DFT results

Q: What does DFT-PBEsol give for ordered Zr0.25Ti0.75O2 in I-42m (remark: doubtful: the cell and its end members may not have kept one structure)?
A: The ZrO2–TiO2 mixing energy (P42/nmc endmembers as reference) is -4.947 meV per atom.